crystal  symmetry  case  method  cell volume per atom [Å³ per atom]
In4Ga2P3Sb3  P3m1  -  GGA-PBEsol  27.9
CsPt2Se3  R-3m  biaxially strained by +1% in the (0001) plane  PET-OMAD-S+D3(BJ) (machine-learned potential)  26.1